Simulation summary

Sc3InSe6 (C222)
functional: r2SCAN+rVV10
total magnetic moment per atom: 0.00 μ_B/atom

CaNi5N4 (No. 166)
functional: r²SCAN
remark: the magnetic order is undecided
total magnetic moment per atom: 0.00 μ_B/atom

BiCoGaO6 (No. 149)
functional: r2SCAN+U+rVV10
total magnetic moment per atom: 0.00 μ_B/atom

Sr2PtHg (Amm2)
functional: r2SCAN+rVV10
total magnetic moment per atom: 0.00 μ_B/atom

Sr2Zn2TiN4 (P21/m)
functional: r²SCAN
total magnetic moment per atom: 0.00 μ_B/atom

BiCoMn2O6 (No. 14)
functional: r2SCAN+U+rVV10
remark: the magnetic order is undecided
total magnetic moment per atom: 0.40 μ_B/atom

OsSe6 (No. 12)
functional: r2SCAN+rVV10
total magnetic moment per atom: 0.00 μ_B/atom

CsBiSe2 (C2/c)
functional: r2SCAN+rVV10
total magnetic moment per atom: 0.00 μ_B/atom

LiMgSc5V2N8 (No. 160)
functional: r²SCAN
total magnetic moment per atom: 0.09 μ_B/atom

Na3FeSc2Ir2O9 (No. 160)
functional: r²SCAN
total magnetic moment per atom: 0.00 μ_B/atom

SrMnWO6 (No. 2)
functional: r2SCAN+U
remark: the magnetic order is undecided
total magnetic moment per atom: 0.33 μ_B/atom

Cu5GaO4 (No. 164)
functional: r²SCAN
total magnetic moment per atom: 0.00 μ_B/atom